Computed values

When Al on Ga's site next to interstitial N in wurtzite GaN (P63mc) (charge +1, spin 1, about Cs symmetry, nucleus: Ga with 4 N at 1.92 to 1.95 Å, 4.56 Å from the atom with the most spin, mean of 2 alike) is calculated with HSE06, the C$_{Q}$(⁶⁹Ga) is -7.21 MHz, the electric field gradient asymmetry parameter is 0.25, the N↑ − N↓ in the atom's Voronoi cell is 0.003 electrons, the site-projected net spin of s character (PAW sphere) is 0.001 electrons, the integrated p spin density inside the atomic PAW sphere is 0.002 electrons and the d-projected spin magnetization within the atom's PAW sphere is 0.001 electrons.